DFT results

* Re (P63/mmc), Ni on Re's site: optB86b-vdW on r2SCAN geometries (remark: not checked against measurements) heat of solution of Ni from bulk nickel 0.04 eV
* diamond cubic Si (Fd-3m), Au on Si's site next to interstitial F, charge +1, spin 1/2, about Cs symmetry, nucleus: Si with 3 Si at 2.34 Å and 1 Au at 2.46 Å, with the most spin: DFT-HSE06 (remark: the isotropic part lacks core polarization) ²⁹Si a_iso -91.1 MHz, anisotropic part b of the silicon-29 hyperfine interaction (where A∥ = a + 2b) -37.7 MHz
* reaction of SiF₃(GeH₃) with H₂O₂ in water to give SiF₃(OGeH₃) and H₂O, undissociated molecules at 1 mol/L in pure water, no explicit solvent: r2SCAN-D4/SMD//B3LYP-D4 (remark: checked against only a few measurements) Gibbs free energy change for the reaction at 25 °C -462.0 kJ mol⁻¹
* the gas-phase reaction Fe(dmamp)3 → Fe(dmamp)2 + dmamp, dmamp: 1-dimethylamino-2-methyl-2-propoxo: a collision-limit estimate on r2SCAN-D4//PBE0-D3(BJ) (remark: not checked against measurements; a ground state's spin is unsure) upper bound on log10(k∞/s⁻¹) at 200 °C -7.1, upper bound on log10(k∞/s⁻¹) at 300 °C -2.1, upper bound on log10(k∞/s⁻¹) at 400 °C 1.5
* the aqueous cleavage of the B-O bond of [B(OH)F2-OSiH3]⁻ (a cluster model of borosilicate glass) by OH⁻, 3 further explicit waters, etchant at 1 mol/L, dissociative path: LC-ωPBE-D3(BJ)/SMD//B3LYP-D4 (remark: this method missed its lab check; continuum solvation is poor at so high a charge) ΔG‡(25 °C, largest rise from reactants or any earlier minimum) 103.7 kJ mol⁻¹, log10 of the Eyring rate constant per bond (s⁻¹) at 25 °C and 1 M etchant -5.4
* TaCl₃Br⁻ formation by electron attachment to gas-phase TaCl₃Br₂ with loss of a neutral bromine atom: B2GP-PLYP-D3(BJ)//ωB97X-D3(BJ) (remark: not checked against measurements; a ground state's spin is unsure) thermochemical reaction threshold ΔE(0 K) 1.29 eV
* Pca2_1 Hf₀.₅Zr₀.₅O₂(111) ferroelectric capacitor with Au(111) electrodes under short-circuit boundary conditions, 6 cation planes thick, ordered alloy, fcc Au strained to fit the film, abrupt single-domain model, polarization counted from cubic fluorite: PBEsol on r2SCAN+rVV10 geometries (remark: the same calculation in r2SCAN+rVV10 missed its lab check; the electrode is strained by up to 7.2%; an electrode reconstructed; includes any change in the interface's bonding) Φ_n(P away from electrode) − Φ_n(P toward electrode) 0.33 eV
* clean Mo(110), reaction CF3C2H4SH → C3H4F3S* + H* (by C-H scission), 1.12 nm² cell, gas at 10 Pa: transition-state theory on r2SCAN+rVV10 (remark: this method missed its lab check on sticking probabilities; assumes that the H is carried off; with estimated vibrations) log10 of the site-normalised net rate (s⁻¹) at 150 °C, parallel reactions not considered 4.3, log10 of the site-normalised net rate (s⁻¹) at 250 °C, parallel reactions not considered 4.3, log10 of the site-normalised net rate (s⁻¹) at 350 °C, parallel reactions not considered 4.3, log10 of the site-normalised net rate (s⁻¹) at 450 °C, parallel reactions not considered 4.2
* a-SiO₂ slab with 4.1 surface OH per nm², tricarbonyl(1,3-cyclohexadiene)ruthenium adsorbed on a full inhibitor layer of (dimethylamino)trimethylsilane (bound by SiMe3(NMe2) + H* → SiC3H9* + C2H7N; 2.8 per nm²), 1.45 nm² cell: HSE06-D3(BJ)//r2SCAN+rVV10 (remark: not checked against measurements; one patch of a glass that a learned potential made; the slab has a lower form) adsorption energy for molecular (undissociated) adsorption, negative if favorable -0.57 eV
* reaction GaClI(g) + e⁻ → GaCl(g) + I⁻(g): B2GP-PLYP-D3(BJ)//ωB97X-D3(BJ) (remark: not checked against measurements) thermochemical reaction threshold ΔE(0 K) -1.97 eV
* layered hexagonal Al₀.₇₅Sc₀.₂₅N doped with 16.7 cat% La, held flat, clamped to the wurtzite phase's (0001) plane at -2% biaxial strain, one quasi-random Al28Sc12La8N48 cell: DFT-PBEsol (remark: not checked against measurements) unit-cell dimension a 3.300 Å, lattice constant c 5.328 Å
* otherwise H-covered Si(001)-2×1, reaction SnH3* + H* → SnH2* + H2(g) (elimination from an adsorbed fragment; the group's H leaves with the other site's H) at the two atoms of one dimer (Ge-SnH3 and Ge-H), 2.36 nm² cell: r2SCAN+rVV10 (remark: its k-points omit Γ, so the gap may be too wide; the path's product lies well above the lowest) E_HOMO − E_vac of the slab after the reaction step with any gaseous product removed -5.01 eV, position of the reacted slab's lowest empty electronic state relative to E_vac after release of any product gas -4.28 eV